DFT results

RuCoNiSi6 in Imm2 by r2SCAN meta-GGA => electronic DOS in a window of about ±0.2 eV centered on the Fermi energy 0.313 states/eV per atom
In4AuSb5 in Cm, using the In4GaSb5 cell parameters by DFT-LDA => electronic DOS in a window of about ±0.2 eV centered on the Fermi energy 0.373 states/eV per atom
InAgOTe in P3m1, using the YAgOTe cell parameters by r²SCAN+D3(BJ)-ATM => electronic DOS in a window of about ±0.2 eV centered on the Fermi energy 0.424 states/eV per atom, mean carrier speed at the Fermi energy 4.336 10⁵ m/s
Au2InAs in Pmn21, using the Pt2InAs cell parameters by DFT (PBE) => electronic DOS in a window of about ±0.2 eV centered on the Fermi energy 0.299 states/eV per atom
NiAs-type nickel monosulfide, (0001) plane strained biaxially by +1.2% by AM05 => electronic DOS in a window of about ±0.2 eV centered on the Fermi energy 0.690 states/eV per atom, mean carrier speed at the Fermi energy 3.333 10⁵ m/s
FeCo2Ni in Pmm2 by RPBE => electronic DOS in a window of about ±0.2 eV centered on the Fermi energy 0.832 states/eV per atom, mean carrier speed at the Fermi energy 3.157 10⁵ m/s, spin polarisation of the electronic states near the Fermi level -64.96 %, largest single-site spin moment (m_max) 2.658 Bohr magnetons
TiW in Cmmm, (001) plane strained biaxially by +1% by DFT (PBE) => electronic DOS in a window of about ±0.2 eV centered on the Fermi energy 1.322 states/eV per atom, mean carrier speed at the Fermi energy 4.175 10⁵ m/s
CuTe, sheet by DFT (PBE) => electronic DOS in a window of about ±0.2 eV centered on the Fermi energy 0.351 states/eV per atom